- La$_2$TaN$_3$O [Immm]: RPA@r2SCAN E$_{form}$ -1.86 eV per atom
- MnZnCd$_2$In$_3$ [C2/m]: SOGGA near-E$_F$ spin polarization -13.55 %, highest spin magnetic moment among all atomic sites 3.586 Bohr magnetons
- AgTlVF$_6$ [F$\bar{4}$3m], -3% biaxial strain in the (111) plane: PBEsol volume 16.7 Å3/atom
- ordered Cs$_{0.75}$Na$_{0.25}$Te [Immm], -0.8% uniaxial strain along [001]: LAK calculated min. direct gap 1.186 eV
- FeCo$_3$Ni$_3$ [P6$_3$/m], -2.4% biaxial strain in the (0001) plane: HSE06 DOS near E$_F$ (about ±0.4 eV) 0.327 states/eV per atom, near-E$_F$ spin polarization -37.07 %, highest spin magnetic moment among all atomic sites 3.194 Bohr magnetons
- Nb$_2$GeAs$_3$ [P$\bar{4}$m2]: SG4 E$_{form}$ -0.52 eV per atom
- RuCo$_3$Ni$_2$ [Amm2]: SevenNet-0 (machine-learned potential) volume 11.4 Å3/atom
- ordered Zr$_{1.5}$Ti$_{0.5}$VGe$_2$ [Amm2]: r2SCAN+rVV10 DOS near E$_F$ (about ±0.2 eV) 0.540 states/eV per atom
- V$_4$Cu$_5$O$_{12}$ [C2/c]: PBEsol (remark: doubtful) volume 10.1 Å3/atom
- SnSTe [P3m1]: RPA@r2SCAN total-energy difference E − E_P2/m 47.42 meV per atom
- CaRh$_3$Sn$_2$ [P6/mmm]: PBEsol+DMFT max. long-lived d moment (PM state) 0.048 Bohr magnetons, instantaneous d-shell moment (maximum over sites) 1.116 Bohr magnetons, m*/m$_{band}$ 1.104
- Ag4CuAuV2Te8 [I-4m2]: PET-OMat-S (machine-learned potential) volume 32.3 Å3/atom
- chromium dibromide [Cmc2$_1$]: HSE06+D3 (remark: not the ground state) net magnetization 1.33 μB/atom
- Ti$_2$Zr$_2$O [P4/mmm]: r²SCAN bulk modulus B 143 GPa
- Pb$_3$Sb$_2$O$_8$ [C2/m], +1.5% biaxial strain in the (001) plane: rev-vdW-DF2 directionally averaged hole effective mass (harmonic mean) 1.450 mₑ, strain-induced change in total energy 1.222 meV per atom, average of the two in-plane principal stresses (tension taken as positive) 0.916 GPa
- ordered Cd$_{0.75}$Mg$_{0.25}$S$_{0.5}$Te$_{0.5}$ [Pmm2]: DD-RSH-CAM calculated band gap 1.88 eV
- K$_2$CuAuCl$_6$ [I4/mmm]: r2SCAN0 (remark: doubtful: the step to a band edge, which was taken from another method's bands, may not hold here) calculated band gap 1.68 eV
- BiSF [P3m1]: rev-vdW-DF2 lowest photon energy hν with α ≥ 10 μm⁻¹ 2.418 eV, spectral reflectance at 589 nm 30.86 %, n(589 nm) 3.487, absorption index k at 589 nm 0.206, n(193 nm) 1.006, absorption index k at 193 nm 2.341
- Rb$_2$MnFeC$_6$N$_6$ [Fm$\bar{3}$m], +1% uniaxial strain along [111]: PBEsol calculated band gap 0.00 eV
- WFe$_6$Ir [P4/mmm]: WC DOS near E$_F$ (about ±0.2 eV) 0.981 states/eV per atom, near-E$_F$ spin polarization -10.55 %, highest spin magnetic moment among all atomic sites 2.551 Bohr magnetons, spin-orbit-induced magnetic anisotropy energy (positive for an easy axis) -0.660 meV per atom, volumetric magnetocrystalline anisotropy K$_{mc}$ (positive for easy axis, negative for easy plane) -8.806 MJ/m³, element-resolved orbital moment for the most magnetic element 0.080 Bohr magnetons
- C$_{28}$H$_{10}$F$_8$Se$_4$ [P2$_1$/c], on the lattice of C28H10F8S4: MS-B86bl calculated min. direct gap 1.755 eV
- Na2US3 [C2/m, monoclinic]: PBEsol highest spin magnetic moment among all atomic sites 1.784 Bohr magnetons
- CaSbO$_3$ [C2/m], on the lattice of SrSbO3: r²SCAN CBM effective mass 0.44 mₑ
- Cd$_2$LaPt [Cmcm]: r2SCAN+SOC E$_{form}$ -0.74 eV per atom